Simulation summary

When Cs2ZnO2 (space group Ibam) is calculated with HSE06, the computed least direct gap is 3.46 eV.